Calculated properties

TiPt5Au3 (Imm2, orthorhombic) | EAM (force field) | mean atomic volume: 15.9 Å³/atom
Sc2InN3 (P2/m), neutral In-on-Sc antisite (site 1 of 3), 24-atom cell | DFT-r2SCAN | calculated largest gap near EF: 1.716 eV | calculated energy gap between occupied and unoccupied states: 1.716 eV
Y2FeRu3As2P2 (C2) | DFT-HSE06 | calculated energy gap: 0.00 eV
Mg4Ag3Ge (R-3m) | HSE12s | density of states within about 0.2 eV of the Fermi energy: 0.260 states/eV per atom